Computed values

Zr₂ON₂ [C2/m], In_Zr defect by r²SCAN, against HSE06's band edges => acceptor level position above E_v 0.25 eV, depth of the defect's deepest level from the nearer band edge 0.25 eV